First-principles data

1. AcNbO4 [I41/a, tetragonal]: r2SCAN+rVV10 magnetic moment per atom 0.00 μB per atom